DFT results

| crystal | case | theory | remark | result |
|---|---|---|---|---|
| the reaction CH3C(C)CHC* → CH2C(C)CHC* + H* on Ru(0001) | - | rev-vdW-DF2 | - | TS C···H distance (bond cleavage) 1.47 Å; magnitude of the imaginary vibrational wavenumber at the saddle point, slab kept rigid 713 1/cm; net adsorbate charge at the transition state from Bader analysis -1.04 e; ZPE correction to Ea,fwd -0.16 eV |
| the reaction CH3C(O)O* + O* → CH2C(O)O* + OH* on Mo(321) | - | rev-vdW-DF2 | - | TS C···H distance (bond cleavage) 1.46 Å; length of the forming H-O bond in the transition state 1.20 Å; magnitude of the imaginary vibrational wavenumber at the saddle point, slab kept rigid 1260 1/cm; net adsorbate charge at the transition state from Bader analysis -1.86 e; ZPE correction to Ea,fwd -0.14 eV |
| cyclo[CH(O)CH₂CHCHCHCHCH₂CH]* → cyclo[C(O)CH₂CHCHCHCHCH₂CH]* + H* on Cu(111) | - | rev-vdW-DF2 | - | TS C···H distance (bond cleavage) 1.38 Å; magnitude of the imaginary vibrational wavenumber at the saddle point, slab kept rigid 668 1/cm; net adsorbate charge at the transition state from Bader analysis -0.81 e; ZPE correction to Ea,fwd -0.17 eV |
| elementary step CH₃CH(CH₃)NCHCHNC(CH₃)CH₃* → CH₃CH(CH₃)NCHCHNC(CH₂)CH₃* + H* at the Al/Ni-terminated (110) surface of NiAl | - | rev-vdW-DF2 | - | TS C···H distance (bond cleavage) 1.72 Å; magnitude of the imaginary vibrational wavenumber at the saddle point, slab kept rigid 684 1/cm; net adsorbate charge at the transition state from Bader analysis -1.47 e; ZPE correction to Ea,fwd -0.18 eV |
| elementary step CH₃CH₂CH₂CH₂* → CH₃CH₂CH₂CH* + H* at the Ni/Si-terminated (111) surface of NiSi | - | rev-vdW-DF2 | the barrier may be too low, as DFT didn't follow the whole path | TS C···H distance (bond cleavage) 1.87 Å; magnitude of the imaginary vibrational wavenumber at the saddle point, slab kept rigid 592 1/cm; net adsorbate charge at the transition state from Bader analysis -0.94 e; ZPE correction to Ea,fwd -0.14 eV |
| surface reaction cyclo[C(CHCH₃)CHCHCHCH](ads) → cyclo[C(CHCH₂)CHCHCHCH](ads) + H(ads) on IrAl(110) with mixed Al/Ir termination | - | rev-vdW-DF2 | - | TS C···H distance (bond cleavage) 1.47 Å; magnitude of the imaginary vibrational wavenumber at the saddle point, slab kept rigid 806 1/cm; net adsorbate charge at the transition state from Bader analysis -0.58 e; ZPE correction to Ea,fwd -0.12 eV |
| the reaction CH3CH(CH3)CH3* → CH3CH(CH2)CH3* + H* on Al/Sc-terminated Al3Sc(111) | - | rev-vdW-DF2 | - | TS C···H distance (bond cleavage) 1.66 Å; magnitude of the imaginary vibrational wavenumber at the saddle point, slab kept rigid 1005 1/cm; net adsorbate charge at the transition state from Bader analysis -0.84 e; ZPE correction to Ea,fwd -0.19 eV |
| CH₃N(C)CH₃* → CH₃N(C)CH₂* + H* on W(110) | - | rev-vdW-DF2 | - | TS C···H distance (bond cleavage) 1.47 Å; magnitude of the imaginary vibrational wavenumber at the saddle point, slab kept rigid 1132 1/cm; net adsorbate charge at the transition state from Bader analysis -1.18 e; ZPE correction to Ea,fwd -0.16 eV |
| reaction Ru(Me-amd)* → Ru(CH3NC(CH3)NCH2)* + H* on Al-terminated RuAl(100) | Me-amd: N,N'-dimethylacetamidinate | rev-vdW-DF2 | the barrier may be too low, as DFT didn't follow the whole path | TS C···H distance (bond cleavage) 1.53 Å; magnitude of the imaginary vibrational wavenumber at the saddle point, slab kept rigid 839 1/cm; net adsorbate charge at the transition state from Bader analysis -1.93 e; ZPE correction to Ea,fwd -0.16 eV |
| dissociation of adsorbed HCO into CO* and H* on Si-terminated t-MoSi₂(112) (tetragonal) | - | rev-vdW-DF2 | - | TS C···H distance (bond cleavage) 1.51 Å; magnitude of the imaginary vibrational wavenumber at the saddle point, slab kept rigid 579 1/cm; net adsorbate charge at the transition state from Bader analysis -0.76 e; ZPE correction to Ea,fwd -0.17 eV |
| the reaction CHCHC* → CCHC* + H* on Rh(111) precovered with 4.0 N per nm² | 1.01 nm² cell | rev-vdW-DF2 | the layer rearranges into a higher form than its reference, and a lower one may exist | TS C···H distance (bond cleavage) 1.65 Å; magnitude of the imaginary vibrational wavenumber at the saddle point, slab kept rigid 799 1/cm; net adsorbate charge at the transition state from Bader analysis -0.51 e; ZPE correction to Ea,fwd -0.15 eV |
| dissociation of adsorbed CH₃CH₂CH₂CH to adsorbed CH₃CH₂CH₂C and H on Sc/Si-terminated ScSi(010) (unit cell with c < a < b) | - | rev-vdW-DF2 | - | TS C···H distance (bond cleavage) 1.61 Å; magnitude of the imaginary vibrational wavenumber at the saddle point, slab kept rigid 1020 1/cm; net adsorbate charge at the transition state from Bader analysis -1.91 e; ZPE correction to Ea,fwd -0.13 eV |
| CH₃NHCCH₂* → CH₂CNHCH₂* + H* on Co(0001) | - | rev-vdW-DF2 | - | TS C···H distance (bond cleavage) 1.50 Å; magnitude of the imaginary vibrational wavenumber at the saddle point, slab kept rigid 938 1/cm; net adsorbate charge at the transition state from Bader analysis -0.58 e; ZPE correction to Ea,fwd -0.16 eV |
| elementary step CH₃NCH₂* → CH₃NCH* + H* at the Co/Si-terminated (100) surface of CoSi | - | rev-vdW-DF2 | - | TS C···H distance (bond cleavage) 1.64 Å; magnitude of the imaginary vibrational wavenumber at the saddle point, slab kept rigid 563 1/cm; net adsorbate charge at the transition state from Bader analysis -0.66 e; ZPE correction to Ea,fwd -0.15 eV |
| CH₃CH₂CHCH₂* → CH₃CHCHCH₂* + H* on Ir(211) | - | rev-vdW-DF2 | - | TS C···H distance (bond cleavage) 1.34 Å; magnitude of the imaginary vibrational wavenumber at the saddle point, slab kept rigid 132 1/cm; net adsorbate charge at the transition state from Bader analysis 0.03 e; ZPE correction to Ea,fwd -0.06 eV |
| the reaction CH3NC* → CH2NC* + H* on Al/Rh-terminated RhAl(110) | - | rev-vdW-DF2 | the barrier may be too low, as DFT didn't follow the whole path | TS C···H distance (bond cleavage) 2.21 Å; magnitude of the imaginary vibrational wavenumber at the saddle point, slab kept rigid 99 1/cm; net adsorbate charge at the transition state from Bader analysis -0.39 e; ZPE correction to Ea,fwd -0.21 eV |
| elementary step CH₂C* → CHC* + H* at the Co/Si-terminated (110) surface of CoSi₂ | - | rev-vdW-DF2 | - | TS C···H distance (bond cleavage) 1.55 Å; magnitude of the imaginary vibrational wavenumber at the saddle point, slab kept rigid 843 1/cm; net adsorbate charge at the transition state from Bader analysis -1.90 e; ZPE correction to Ea,fwd -0.16 eV |
| the reaction cyclo[CCH2CHCHCHCHCH2CH]* → cyclo[CCH2CHCHCHCHCHCH]* + H* on Al-terminated θ-CuAl2(001) | - | rev-vdW-DF2 | - | TS C···H distance (bond cleavage) 1.51 Å; magnitude of the imaginary vibrational wavenumber at the saddle point, slab kept rigid 1068 1/cm; net adsorbate charge at the transition state from Bader analysis -3.03 e; ZPE correction to Ea,fwd -0.20 eV |
| the reaction CH2NH2* → CHNH2* + H* on Al-terminated γ-TiAl(110) | - | rev-vdW-DF2 | - | TS C···H distance (bond cleavage) 1.62 Å; magnitude of the imaginary vibrational wavenumber at the saddle point, slab kept rigid 1074 1/cm; net adsorbate charge at the transition state from Bader analysis -1.61 e; ZPE correction to Ea,fwd -0.18 eV |
| CH₃C(O)CHC(CH₂)O* → CH₂C(O)CHC(CH₂)O* + H* on Pt(111) | - | rev-vdW-DF2 | - | TS C···H distance (bond cleavage) 1.45 Å; magnitude of the imaginary vibrational wavenumber at the saddle point, slab kept rigid 841 1/cm; net adsorbate charge at the transition state from Bader analysis -0.36 e; ZPE correction to Ea,fwd -0.16 eV |